First-principles data

InGaZnO4 (amorphous, quench rate = 270 K/ps), O atom (bonded to 2 In, 1 Ga and 1 Zn; 3.37 Å from the defect) at interstitial H (charge -1; as a hydroxyl; nearest metals Zn at 2.3 Å, In at 2.5 Å, In at 2.6 Å, In at 2.7 Å and In at 2.9 Å) by DFT-r2SCAN (remark: such values missed their lab check; a learned potential made the glass; metals trap two of the electrons, and in HSE06 such forms are almost never as stable as charge +1) → nuclear quadrupole coupling constant C_Q of ¹⁷O 2.13 MHz, EFG asymmetry parameter η 0.44